{"formula": "α-In2Se3-type monolayer of Ga2S3 in its polar form", "case": "the polar form is taken with its fourfold metal below and sixfold above, doped by two symmetric gates, carriers at 300 K, atoms held fixed, steps are vacuum above minus below, each extrapolated to the plane midway between the outermost atoms", "xc": "PBEsol", "remark": "not checked against measurements", "Δφ (10×10¹³ holes/cm²) [mV]": -1223.9, "Δφ (3×10¹³ holes/cm²) [mV]": -1404.3, "Δφ (1×10¹³ holes/cm²) [mV]": -1453.8, "potential step at charge neutrality [mV]": -1478.0, "step in electrostatic potential with 1×10¹³ excess electrons per cm² [mV]": -1472.2, "step in electrostatic potential with 3×10¹³ excess electrons per cm² [mV]": -1462.1}